Computed values

## ordered Ga0.625Al0.375Te0.125Se0.875 (space group P3m1), -2.25% isotropic strain within the (0001) plane
PET-OMat-S+D3(BJ) (machine-learned potential) results
volume: 24.3 Å³/atom